Simulation summary

formula, symmetry, functional, result
rhombohedral Sn2Li5, R-3m, r2SCAN meta-GGA, nearest-neighbour bond length d(Li–Sn) 2.76 Å; Li–Li nearest-neighbor distance 2.78 Å
tetragonal Bi4Ni4Hf3, I-42m, r2SCAN meta-GGA, Pugh's ratio B/G 1.80; speed of longitudinal sound waves 4.04 km/s; vt 2.28 km/s; mean sound velocity vm 2.54 km/s; Debye temp. 273 K; minimum lattice contribution to the thermal conductivity 0.63 W/(m·K)